Calculated properties

formula, system, functional, remark, DOS near E_F (about ±0.2 eV) [states/eV per atom]
Ga1 Sc2 Sn3, "(001) thin film, thickness: approx. 8 Å, indexing: ordered cell, substitution: Al for outermost Sn", MVS, doubtful, 0.889